Computed values

Compound  Space group  Case  Theory  Remark  Result
Ru-Al compound Ru$_{2}$Al$_{3}$  I4/mmm, no. 139  Na impurity, chemical-potential range limited by precipitation of the pure elements or by vacancies forming spontaneously, without other compounds as competing phases  optB86b-vdW on r2SCAN geometries  the same calculation in r2SCAN missed its lab check; this route is in doubt  Q (V_Ru mechanism, equilibrium, Ru-rich, from the most stable site) 5.90 eV; Q (V_Al mechanism, equilibrium, Ru-rich, from the most stable site) 2.79 eV; Q (V_Ru mechanism, equilibrium, Al-rich, from the most stable site) 3.23 eV; Q (V_Al mechanism, equilibrium, Al-rich, from the most stable site) 5.69 eV
RuAl (ruthenium aluminide)  Pm$\bar{3}$m, no. 221  Bi impurity, chemical-potential range limited by precipitation of the pure elements or by vacancies forming spontaneously, without other compounds as competing phases  PBEsol on r2SCAN geometries  the same calculation in r2SCAN missed its lab check; may not be converged with the cell's size; this route is in doubt  Q (V_Ru mechanism, equilibrium, Ru-rich, from the most stable site) 5.14 eV; Q (V_Ru mechanism, equilibrium, Al-rich, from the most stable site) 2.77 eV
RuTi  Pm-3m  dissolved Ta, rich limits set by the pure elements or spontaneous vacancies, ignoring other compounds  r²SCAN  this method missed its lab check; this route is in doubt  Q (V_Ru mechanism, equilibrium, Ru-rich, from the most stable site) 10.29 eV; Q (V_Ru mechanism, equilibrium, Ti-rich, from the most stable site) 5.36 eV